ClFH$_8$N$_2$ in F-43m (at p = 7.5 GPa) was studied in PBEsol, where its directionally averaged hole effective mass (harmonic mean) equals 1.328 m₀. Ru$_4$W in I4/m was studied in PBEsol+DMFT, where its maximum long-time d-shell magnetic moment in the paramagnetic phase equals 0.117 Bohr magnetons, its largest equal-time local magnetic moment of any d shell equals 1.566 Bohr magnetons and its quasi-particle mass in units of the bare band mass equals 1.172. Within WC, Ir$_2$O$_8$TiW in Cmm2 (remark: doubtful: it includes the strain energy of another functional's geometry) is found to have an enthalpy of formation of -1.75 eV per atom. Within HSEsol, CdCl$_6$CsIr in P312 is found to have a calculated energy band gap of 3.86 eV. Within PBEsol, monoclinic Ge$_2$In$_2$O$_7$ (ε$_{biax}$ = -2.4% in the (100) plane) is found to have a strain energy E$_s$ of 7.844 meV/atom and a mean in-plane stress (negative in compression) of -3.937 GPa. GdO$_3$Ti in P6$_3$/mmc was studied in MACE-MPA-0 (machine-learned potential), where its B$_0$ equals 161 GPa. Within PET-OMAD-S (machine-learned potential), CMoSi$_2$WY$_2$ in Cm is found to have a volume of 17.1 Å³ per atom. Within PET-OMat-S (machine-learned potential), Hf$_2$N$_4$Sc$_3$ in R-3m (-1% [0001] uniaxial strain) is found to have a volume of 12.9 Å³ per atom. F$_6$MgTi in Fm-3m was studied in HSE06, where its calculated energy band gap equals 6.77 eV. S$_4$SeSn$_3$Te in P3m1 was studied in rev-vdW-DF2, where its volume equals 24.9 Å³ per atom. Within PET-OMat-S (machine-learned potential), CuMn$_2$Rh$_5$ in I4/mmm (remark: not the ground state) is found to have a B$_0$ of 167 GPa. Within LAK, FeGe$_2$Sc$_2$Sn$_4$ in I4/mmm is found to have a calculated energy band gap of 0.00 eV. Within r2SCAN, Co$_2$WZn in P4/mmm (ε$_{biax}$ = -2.4% in the (001) plane) is found to have a (001) out-of-plane strain of 3.099 %. Within HSE06+D3(BJ), Pt$_3$Se$_{10}$SnZr in P3m1 is found to have a volume of 21.1 Å³ per atom. Within PBEsol, BiCeCu$_2$O$_2$Se$_2$ in P4mm is found to have a magnetic moment of 0.11 μB per atom. O$_2$RbY in P6$_3$/mmc (at p = 10 GPa) was studied in r2SCAN, where its B$_0$ equals 131 GPa.